DFT results

crystal	space group	case	method	remark	result
Ti2WMoTe8	#156	substitutional I impurity at the Te site (site 1 of 8), on 1 of 24 sublattice sites	LDA	-	density of states within about 0.4 eV of the Fermi level 0.439 states/eV per atom
Ag2Al5	#166	neutral N interstitial defect, supercell of 28 atoms	PBEsol	-	density of states within about 0.4 eV of the Fermi level 0.339 states/eV per atom
Pd8GeSi7	Pm	-	PBE	-	density of states within about 0.4 eV of the Fermi level 0.295 states/eV per atom
Lu3Pt3In2Sn	Amm2	-	r2SCAN	-	density of states within about 0.4 eV of the Fermi level 0.420 states/eV per atom
TiNbSi4	#38	-	rev-vdW-DF2	-	density of states within about 0.4 eV of the Fermi level 0.400 states/eV per atom
L21 TiAlRu2	-	-	BLYP	doubtful	density of states within about 0.4 eV of the Fermi level 0.723 states/eV per atom
Ta2NbC3	#164	-	PBE	-	density of states within about 0.4 eV of the Fermi level 0.314 states/eV per atom
WP	#187	neutral antisite P on the W sublattice, supercell of 36 atoms	PBEsol	-	density of states within about 0.4 eV of the Fermi level 0.413 states/eV per atom
W2GeSi3	#10	-	LAK	-	density of states within about 0.4 eV of the Fermi level 0.107 states/eV per atom
Ta3TiC4	#221	substitutional Nb impurity at the Ti site, on 1 of 4 sublattice sites	PBE	doubtful	density of states within about 0.4 eV of the Fermi level 0.339 states/eV per atom
PdPtTe2Se2	#156	substitutional S impurity at the Se site (next to 3 Pt), doped with 25% sulfur	PBE	-	density of states within about 0.4 eV of the Fermi level 0.373 states/eV per atom
VN	#194	substitutional O impurity at the N site, doped with 5.56% oxygen	r2SCAN	-	density of states within about 0.4 eV of the Fermi level 0.304 states/eV per atom
4Ha-NbSe2	-	-	rev-vdW-DF2	-	density of states within about 0.4 eV of the Fermi level 0.742 states/eV per atom
Ti2IrPtSi4	#6	substitutional Sc impurity at the Ti site (site 2 of 2), doped with 25% scandium	PW91	-	density of states within about 0.4 eV of the Fermi level 0.500 states/eV per atom
GeSi4C	#156	neutral O interstitial defect, supercell of 24 atoms	optB86b-vdW	-	density of states within about 0.4 eV of the Fermi level 0.090 states/eV per atom
GeSi2C2Sn	P3m1	Ga substituting for Ge, 1 in 9	r2SCAN	-	density of states within about 0.4 eV of the Fermi level 0.097 states/eV per atom
Li3Ag	#225	neutral Li vacancy (next to 8 Li), supercell of 32 atoms	LAK	-	density of states within about 0.4 eV of the Fermi level 0.331 states/eV per atom
TiTaAlC	#164	-	r2SCAN+SOC	-	density of states within about 0.4 eV of the Fermi level 0.299 states/eV per atom
MnNbBr6	P-31m	S substituting for Br, 16.7% S	rev-vdW-DF2	-	density of states within about 0.4 eV of the Fermi level 0.269 states/eV per atom; spin polarisation near the Fermi level 25.30 %; net spin moment of the cell 4.863 μB; largest spin moment on one atom 4.111 μB
LaRhAs	#109	substitutional Si impurity at the As site, doped with 25% silicon	r2SCAN	-	density of states within about 0.4 eV of the Fermi level 0.527 states/eV per atom
Mn2AlB2 MAB phase	#65	substitutional Cu impurity at the Mn site, on 1 of 10 sublattice sites	PBEsol	-	density of states within about 0.4 eV of the Fermi level 0.493 states/eV per atom; spin polarisation near the Fermi level 13.73 %; net spin moment of the cell 2.204 μB; largest spin moment on one atom 0.504 μB
GeSb2Te4	R-3m	neutral Ge-on-Sb antisite, 28-atom cell	r2SCAN	doubtful: the average over energy may be far from the value at the Fermi level itself, and can even change the other way	density of states within about 0.4 eV of the Fermi level 0.388 states/eV per atom
TaWS3Te	#156	substitutional N impurity at the S site (site 3 of 3), doped with 8.33% nitrogen	optB88-vdW	-	density of states within about 0.4 eV of the Fermi level 0.407 states/eV per atom
CoNi3Si8	#65	-	PBE	-	density of states within about 0.4 eV of the Fermi level 0.226 states/eV per atom